At the GGA-PBEsol level, monoclinic GeSi5N8 (space group Pm) ((001) biaxial strain, ε = -2%) shows a first-shell Si bond distance (max.) of 1.756 angstrom and a strain along the (001) plane normal of 1.488 %.
At the GGA-PBE level, orthorhombic BGaAlP3 (space group Imm2) shows a calculated density of 3.159 g/cm3, a mean nearest-neighbor separation of 2.214 angstrom, a cell parameter a of 3.617 angstrom, a b of 3.634 angstrom, a cell parameter along the c axis of 16.03 angstrom and an average of the 4 shortest interatomic distances from the B site of 2.106 angstrom.
According to MS2, hexagonal vanadium rhenium sulfide (VReS4) (space group P-6m2) (in the WReS4 lattice) has a magnetic moment per atom of 0.17 Bohr magnetons per atom.
At the GGA-PBE level, Co4Hf4Ge7 (space group I4/mmm) (+1% biaxial strain in the (001) plane) shows a volume per atom of 15.4 Å^3/atom.
According to r²SCAN, monoclinic magnesium nickel vanadium oxide (MgNi2V2O8) (space group P21/c) has a magnetic moment per atom of 0.31 Bohr magnetons per atom.
At the GGA-PBEsol level, orthorhombic SiSn (space group Fmmm) ((010) plane strained biaxially by -3.6%, remaining dimensions unchanged) shows a mean nearest-neighbor separation of 2.449 angstrom, a shortest bond length from Sn to its first coordination sphere of 2.559 angstrom and a first-shell Sn bond distance (max.) of 2.694 angstrom.
At the GGA-PBE level, CrB-type YSi ((100) biaxial strain, ε = +2.4%) shows a cell parameter a of 4.215 angstrom, a b of 10.81 angstrom, a cell parameter along the c axis of 3.929 angstrom, a calculated density of 4.340 g/cm3, a mean nearest-neighbor separation of 2.760 angstrom and a shortest bond length from Si to its first coordination sphere of 2.554 angstrom. When YSi (Cmcm) is measured, a = 4.25, c = 3.83 Å (on the paper's own axes). When unstrained YSi (Cmcm) is measured, the density is 4.53 g/cm³ (X-ray).
At the GGA-PBE level, Cu3Au-type CdPt3 shows a calculated density of 17.65 g/cm3, a mean nearest-neighbor separation of 2.852 angstrom, a cell parameter a of 4.034 angstrom and an average of the 12 shortest interatomic distances from the Cd site of 2.852 angstrom. In the lab, it shows a = 3.977 Å (α', ordered Cu3Au type).